Calculated properties

| crystal | theory | binding energy of CO [kJ/mol] | binding energy of CO2 [kJ/mol] | density ρ [g/cc] | maximum free sphere diameter D_f [angstrom] |
|---|---|---|---|---|---|
| Sr on B in LAU-type silica with 2 Ge | PBE-D4 | 62.4 | 76.1 | 2.45 | 2.4 |